Computed values

| formula | space group | theory | formation energy [eV per atom] |
|---|---|---|---|
| Ba2TcS4 | I4/mmm | r2SCAN | -1.5 |